First-principles data

## NiSO$_4$ (nickel sulfate) [Cmcm, No. 63], (221) face
r2SCAN+U results
surface energy: 0.83 J/m2

## AuO$_2$ (gold dioxide) [P2$_1$/c, No. 14]
the learned potential PET-MAD, at its own relaxed structure and not DFT's results
volume in a learned potential, at its own relaxed structure: 11.30 Å³ per atom
formation energy in a learned potential, at its own relaxed structures: 0.146 eV per atom
energy above rivals in a learned potential, at its own relaxed structures: 262 meV per atom

## C23 F12 K2 N1 P1 Si1 [P1, No. 1]
HSE06 results
calculated band gap: 0.34 eV

## Cl6 Pt1 W1 [P-1, No. 2]
r2SCAN+rVV10 results
remark: the magnetic order is undecided
net moment: 0.08 μB/atom

## Al3 C3 Mn4 Mo2 [Cmcm, No. 63], double counting: fixed, bands: r2scan, kelvin: 600
r2SCAN+DMFT at 600 K with a fixed double counting results
magnetic ions' share of the states at the poorer edge of the gap by DMFT, taken as 0 if there is no gap or a wide band sets it: 0.00 %

## Fe2 Ni1 Se3 [R-3c, No. 167]
r2SCAN+rVV10 results
energy of formation: -0.27 eV/atom

## Ca2 Fe1 La1 Nb2 Ni1 O12 Sr1 [Cc, No. 9]
r2SCAN results
density: 5.42 g/cm³
energy above competing phases: 28 meV/atom
cohesive energy: 6.19 eV/atom

## ZrCoAs [F-43m], type: ZrBeSi
derived from the RPA on a second structure type (on r2SCAN's orbitals) results
absolute RPA energy difference from the ZrBeSi-type form: 117 meV per atom

## L21 Fe$_2$TiAl, double counting: fixed, bands: pbesol, kelvin: 600
PBEsol+DMFT at 600 K with a fixed double counting, paramagnetic results
paramagnet's gap by DMFT: 0.0 eV
mass enhancement by DMFT: 1.50
electronic heat capacity coefficient γ by DMFT, per formula unit: 20.4 mJ/(mol K²)
paramagnet's largest lasting local moment along one axis by DMFT: 0.40 μB
largest instantaneous local moment along one axis by DMFT: 1.73 μB

## Hf1 S4 Sr2 [P2$_1$/c, No. 14]
HSE06 results
calculated least direct gap: 2.42 eV

## Mg3 O2 Se1 [I4/mmm, No. 139]
r2SCAN+rVV10 results
net moment: 0.00 μB/atom

## Ni2 O5 Rh2 [P-3, No. 147]
r2SCAN+U results
net moment: 0.00 μB/atom